{"formula": "FeOTe", "sg": "Pmma, #51", "xc": "r²SCAN+rVV10", "tellurium electric field gradient (Vzz) [×10²¹ V/m²]": -49.3, "Te quadrupolar asymmetry parameter ηQ": 0.36}
{"formula": "Ac3Ta2N5S2", "sg": "I4/mmm, #139", "xc": "DFT-r2SCAN", "tantalum electric field gradient (Vzz) [×10²¹ V/m²]": 34.3, "Ta quadrupolar asymmetry parameter ηQ": 0.00, "magnitude of the Ta quadrupole coupling constant [MHz]": 2631, "highest Ta NQR frequency [MHz]": 564, "sulfur electric field gradient (Vzz) [×10²¹ V/m²]": 3.07, "S quadrupolar asymmetry parameter ηQ": 0.00}
{"formula": "ZrCo4Ga3", "sg": "R-3m, #166", "xc": "DFT-r2SCAN", "dNN(Co–Ga) [angstrom]": 2.45, "dNN(Zr–Co) [angstrom]": 2.59}
{"formula": "Nb3Sb3O13", "sg": "Cm", "xc": "DFT-r2SCAN", "number of electrons in occupied 2p states per O atom": 4.9, "oxygen 2p band centre (filled states only, valence band top at zero) [eV]": -2.60}
{"formula": "Y4AlSe2S", "sg": "P2/m", "xc": "DFT-r2SCAN", "interband imaginary permittivity ε″ at 0.5 eV": 21, "interband imaginary permittivity ε″ at 0.75 eV": 22, "interband imaginary permittivity ε″ at 1 eV": 19, "interband imaginary permittivity ε″ at 1.25 eV": 15, "interband imaginary permittivity ε″ at 1.5 eV": 12, "interband imaginary permittivity ε″ at 2 eV": 9.0}
{"formula": "Na2MgHfTe4", "sg": "P2/m, #10", "xc": "r²SCAN+rVV10", "number of electrons in occupied 5d states per Hf atom": 2.7, "number of electrons in occupied 5s states per Te atom": 1.8, "tellurium 5s band centre (filled states only, valence band top at zero) [eV]": -10.70, "number of electrons in occupied 5p states per Te atom": 4.9, "tellurium 5p band centre (filled states only, valence band top at zero) [eV]": -2.24}
{"formula": "W3CoB3", "sg": "Cmcm, #63", "xc": "DFT-r2SCAN", "DOS at EF [per eV per atom]": 0.38}
{"formula": "Ba6AlSb2", "sg": "P-62m, #189", "xc": "r²SCAN+rVV10", "magnetic moment on the aluminum atom [μB]": -0.09}